Computed values

Si2CO6 (C2)
functional: MACE-MPA-0 (machine-learned potential)
remark: without LO-TO splitting
maximum zone-center phonon frequency (no LO-TO splitting): 1142 cm⁻¹

ZrTa3Nb4N8 (P3m1)
functional: PET-MAD-S 1.6 (machine-learned potential)
cell volume per atom: 11 Å^3/atom

NaH (Fm-3m), -2.25% biaxial strain in the (001) plane, other dimensions held
functional: DFT-PBEsol
calculated band gap: 3.7 eV

PbSiSb2 (R3m)
functional: DFT (LDA)
ΔHf: 0.3 eV per atom

tungsten chromium nitride WCrN2 (P3m1)
functional: DFT-PBE
cell volume per atom: 11 Å^3/atom

hafnium zirconium molybdenum nitride Hf2ZrMoN4 (P3m1), +2.4% uniaxial deformation along [11-20], cell otherwise fixed
functional: DFT-PBEsol
mean nearest-neighbor separation: 2.243 Å
minimum first-shell coordination distance d_min of N: 2.211 Å
maximum distance from N to its first-shell neighbors: 2.356 Å

Sn3N4 (I-43d)
functional: PBE+D3
remark: doubtful: it includes the strain energy of another functional's geometry
total energy with respect to the P31c structure: -1.85 meV per atom

TaNi6Ge3Si3 (P-6m2)
functional: DFT-PBE
remark: doubtful: it includes the strain energy of another functional's geometry
ΔHf: -0.3 eV per atom